{"formula": "beta-K2SO4-type Cs2SeO4", "xc": "r2SCAN+rVV10", "formation energy [eV/atom]": -1.6, "experimental value": "formation enthalpy -272.34 kcal/mol (298 K)"}
{"formula": "TlBiS2", "sg": "R-3m", "xc": "r2SCAN+rVV10", "theoretical least direct gap [eV]": 0.60, "experimental value": "band gap 0.4 eV"}